{"compound": "α-Al2O3", "space_group": "R-3c", "system": "Re on Al's site, charge +1, spin 3/2, about C3 symmetry, nucleus: Al with 6 O at 1.85 to 1.98 Å, 3.53 Å from the atom with the most spin, mean of 3 alike", "method": "PBEsol on HSE06 geometries", "Voronoi spin population of the atom [electrons]": 0.005}
{"compound": "beta-Si3N4", "system": "Mg_Si–Si_N center, charge -2, spin 1/2, on the N site with 3 Si at a mean 1.74 Å, about Cs symmetry, nucleus: Si with 3 N at 1.76 to 1.78 Å and 1 Si at 2.21 Å, 2.21 Å from the atom with the most spin, mean of 2 alike", "method": "PBEsol on HSE06 geometries", "Voronoi spin population of the atom [electrons]": 0.038}
{"compound": "4H-SiC", "space_group": "#186", "system": "Mg_Si–S_C center, 4H polytype, charge +1, spin 1/2, on the quasi-cubic site of C and the quasi-cubic site of Si, about C1 symmetry, nucleus: C with 3 Si at 1.85 to 1.87 Å and 1 Mg at 2.10 Å, with the most spin", "method": "r2SCAN on HSE06 geometries", "Voronoi spin population of the atom [electrons]": 0.405}
{"compound": "HfZrO4", "space_group": "#7", "system": "Sc_Hf–H_i center, polar orthorhombic phase, Hf and Zr in alternate (001) planes, charge -1, spin 1/2, about C1 symmetry, nucleus: Zr with 7 O at 2.05 to 2.25 Å, 3.54 Å from the atom with the most spin", "method": "HSE", "remark": "this charge is never the stable one", "Voronoi spin population of the atom [electrons]": 0.017, "atomic s spin population ρs (PAW sphere) [electrons]": 0.004, "Nd↑ − Nd↓ in the atom's PAW sphere [electrons]": 0.013}